Q: What does CCSD(T)//ωB97X-D3(BJ) give for the gas-phase ion-pair formation e⁻ + Pd(allyl)(NH2) → Pd(allyl)⁺ + NH2⁻ + e⁻ (remark: not checked against measurements)?
A: The thermodynamic threshold (T = 0 K) is 8.64 eV.

Task: estimate the r²SCAN-D4//ωB97X-D3(BJ) result for the dissociative attachment process e + HCOCl → H⁻ + ClCO in the gas phase (remark: not checked against measurements).
Answer: thermodynamic threshold (T = 0 K) 3.06 eV